Calculations on GeO₆SrTe (space group No. 149) with r²SCAN (remark: signs depend on the cell's orientation) yield a linear EO (Pockels) coefficient r22 of 0.66 pm/V and a linear EO (Pockels) coefficient r41 of 0.04 pm/V.